Calculated properties

r2SCAN+rVV10 predicts that Sc3Ag2CsSe6 [C2/m] has an electrons per atom (filled shells, Cs 5p) of 6.0, a band centre from the valence band top (filled shells, Cs 5p) of -8.72 eV, an electrons per atom (filled shells, Ag 4d) of 9.8, a band centre from the valence band top (filled shells, Ag 4d) of -3.95 eV, an electrons per atom (filled shells, Sc 3d) of 1.7 and an electrons per atom (filled shells, Se 4p) of 4.8.